Calculations on ScNb2N3 in R-3m with r²SCAN yield a net spin moment of 0.00 μB per atom.
Calculations on LuScMo2C4 in P-3m1 with r²SCAN yield a volume of 11.5 Å³ per atom.
With Boltzmann equation in PET-MAD, on a structure that the potential relaxed and DFT didn't, we obtain for lanthanum oxyselenide in P-3m1 (temperature: 300, grain: 50) an average lattice thermal conductivity at 300 K for a grain size of 50 nm (BTE, machine-learning potential) of 4.56 W m-1 K-1.
With r²SCAN, we obtain for WRe3Ir2Al4 in P4mm a computed bandgap of 0.00 eV.
With r²SCAN+rVV10, we obtain for ZnGaSnAs3 in P21 a net spin moment of 0.00 μB per atom.
Calculations on TcGa2Ge in Cmce with r²SCAN+rVV10 yield a net spin moment of 0.00 μB per atom.
Calculations on NaCl-type zinc monoselenide with r²SCAN, for the best-conducting or the mean polarisation yield a ħω at interband Im ε = 1 (best-conducting or mean polarization) of 2.31 eV and an energy ħω_pl of the lowest plasma resonance (highest-conductivity or mean polarisation) of 0.71 eV.
With r²SCAN, we obtain for CuTaVO6 in P21/c a formation enthalpy of -2.33 eV per atom.
Calculations on vanadium(V) oxide arsenate in P4/n (temperature: 300) with Boltzmann equation in PET-MAD, on a structure that the potential relaxed and DFT didn't yield an average κL at 300 K (MLIP, BTE) of 7.27 W m-1 K-1, a lattice thermal conductivity along the most conductive direction at 300 K from the Boltzmann transport equation with a machine-learned potential of 10.02 W m-1 K-1, a phonon thermal conductivity κph in the direction where it is lowest, from the Boltzmann equation with an ML potential at 300 K of 1.77 W m-1 K-1, a max/min LTC anisotropy at 300 K (MLIP-BTE) of 5.68, a MLIP-BTE average κ_lat at 300 K with no isotope scattering of 7.28 W m-1 K-1 and a mean frequency-normalised phonon linewidth at 300 K from MLIP-based Boltzmann transport of 1.81 %.
With HSE06 with independent particles, at long wavelengths, we obtain for MgHfS3 in R-3 (wavelength: 248) a long-wavelength refractive index (HSE06-IPA) of 2.53 and a zero-frequency IPA birefringence from the HSE06 band structure of 0.054.
In experiments on OsSi2 (Cmce), the formation enthalpy is -24.6 kcal/mol (298 K). Calculations on OsSi2 in P4/mmm with r²SCAN yield a formation enthalpy of -0.20 eV per atom.
Calculations on TaMo3 in Immm with r²SCAN yield a formation enthalpy of -0.13 eV per atom.
With r²SCAN+rVV10, we obtain for Te3Se in P3121 a shear modulus of 13 GPa and a Young's modulus (Y) of 34 GPa.
With HSE06, with r²SCAN's spin-orbit correction, we obtain for Zn4Ga5Al3O16 in R-3m (wavelength: 213, thickness: 1000, diameter: 30, bias: 2, gap: HSE06, bands: semilocal) a computed bandgap of the photodiode absorber of 4.88 eV.
Calculations on TlScTe2 in R-3m (temperature: 300) with Boltzmann equation in the hybrid HSE06 yield an orientationally averaged κph at T = 300 K from the BTE with HSE06 force constants of 0.95 W m-1 K-1, a HSE06-BTE phonon thermal conductivity at 300 K, minimised over all directions of 0.70 W m-1 K-1, a max/min LTC anisotropy at 300 K (DFT-HSE06 + BTE) of 1.52, an average fractional linewidth Γ/ω at T = 300 K from the HSE06 phonon BTE of 4.85 % and an off-diagonal share of the lattice thermal conductivity at 300 K in an HSE06 BTE calculation of 8.30 %.
Calculations on PdZrS2 in P3m1 with G0W0 from r²SCAN yield a Nv*K* (electrons, G_0W_0) of 2.9, an electron effective mass m* from single-shot GW along the axis of smallest mass of 0.99 m_e, a largest principal electron effective mass (G₀W₀) of 2.40 m_e, an assured Fermi surface complexity factor for electrons from G0W0 of 2.8 and an assured conduction-band density of states effective mass in the G0W0 approximation of 2.45 m_e.
Calculations on the (100) surface of BaBi3O4SeI in C2/m with r²SCAN yield a surface energy of 0.23 J m-2.
With r²SCAN, we obtain for LiRu7N2 in R3m a ρ of 10.52 g/cm3, a ΔE vs. competing phases of 24 meV atom⁻¹, a crystal binding energy relative to isolated atoms of 5.60 eV per atom and a density of states at the Fermi level of 0.49 per eV per atom.
With Boltzmann equation in PET-MAD, on a structure that the potential relaxed and DFT didn't, we obtain for CuAuAl2Te4 in I-4 (temperature: 300) a mean frequency-normalised phonon linewidth at 300 K from MLIP-based Boltzmann transport of 9.44 %.
Calculations on ScZrN2 in P4/mmm with r²SCAN yield a volume of 11.7 Å³ per atom.
With r²SCAN+rVV10, we obtain for Y3Pd7Au2 in Cmmm a bulk modulus of 145 GPa.
With r²SCAN, we obtain for a (10-14)-oriented MgGeSe2 surface in R-3m a VBM depth below vacuum of 4.52 eV.
Calculations on Zn2AlTaN4 in I-4 with HSE yield a computed bandgap of 3.99 eV.
Calculations on AlSi8As in R3m with HSE06 with spin-orbit coupling where it matters, over all directions yield an electron effective mass of 0.36 m_e.